DFT results

| Formula | Theory | Distance to the nearest C atom (at its lowest site) [Å] | Height above the clean surface's outermost atom (at its lowest site) [Å] | Bader charge (at its lowest site) [e] | Magnitude of its Hirshfeld spin moment (at its lowest site) [μB] |
|---|---|---|---|---|---|
| single Pt adatom on 3%-biaxially-tensile-strained graphene | r²SCAN+rVV10 | 2.06 | 2.09 | 0.05 | 0.00 |